Computed values

the gas-phase dissociation PCl2(hmds) → PCl2 + hmds (hmds: bis(trimethylsilyl)amido) was studied in PBE0-D3(BJ)//ωB97X-D3(BJ) (remark: not checked against measurements), where its bond dissociation energy at 0 K equals 3.55 eV. the gas-phase dissociation Ru(vtms)(CO)4 → Ru(vtms)(CO)3 + CO (vtms: vinyltrimethylsilane) was studied in PBE0-D3(BJ)//ωB97X-D3(BJ) (remark: not checked against measurements), where its bond dissociation energy at 0 K equals 1.36 eV. the gas-phase dissociation Cu(OH)(iPr-amd) → Cu(iPr-amd) + OH (iPr-amd: N,N'-diisopropylacetamidinato) was studied in PBE0-D3(BJ)//ωB97X-D3(BJ) (remark: not checked against measurements), where its bond dissociation energy at 0 K equals 3.28 eV. Within B2GP-PLYP-D3(BJ)//ωB97X-D3(BJ), the gas-phase dissociation Pt(OH)(Me-amd) → Pt(OH) + Me-amd (Me-amd: N,N'-dimethylacetamidinato) (remark: not checked against measurements) is found to have a bond dissociation energy at 0 K of 4.14 eV.